First-principles data

When As on the Ga site paired with Ga on the As site (As(Ga)–Ga(As)) in GaAs (gallium(III) arsenide) (charge -1, spin 1/2, about C3v symmetry, nucleus: As with 3 Ga at 2.46 Å and 1 As at 2.52 Å, with the most spin, mean of 3 alike) is calculated with PBEsol on HSE06 geometries (remark: this charge is never the stable one), the CQ(⁷⁵As) is 88.7 MHz and the net unpaired spin inside the atomic Voronoi polyhedron is 0.116 electrons.